Computed values

a single Cu adatom at a close-packed step, with W in every second site of its edge, of Cu(100) was studied in transition-state theory on PBEsol (remark: the same calculation in r2SCAN+rVV10 missed its lab check on barriers; the added element's arrangement is assumed), where its terrace hopping rate per path at 25 °C equals 17 s⁻¹, its terrace hopping rate per path at 100 °C equals 3300 s⁻¹, its terrace hopping rate per path at 250 °C equals 1.3e+06 s⁻¹ and its terrace hopping rate per path at 400 °C equals 3.5e+07 s⁻¹.
Within transition-state theory on RPBE with PBEsol's prefactor, Rh/Rh(111), single adatom at an A-type step with alternating Rh and Al edge atoms (remark: the same calculation in r2SCAN+rVV10 missed its lab check on barriers; the added element's arrangement is assumed) is found to have a terrace hopping rate per path at 25 °C of 6.4e+09 s⁻¹, a terrace hopping rate per path at 100 °C of 2e+10 s⁻¹ and a terrace hopping rate per path at 250 °C of 7.6e+10 s⁻¹.